First-principles data

Calculations on Ag$_3$AuHg$_2$O$_8$ (silver gold mercury oxide) in P$\bar{1}$ with PBEsol yield a ΔE$_{mix}$ vs. I41/a Ag$_2$HgO$_4$ and I41/a Au$_2$HgO$_4$ of -3.571 meV atom⁻¹.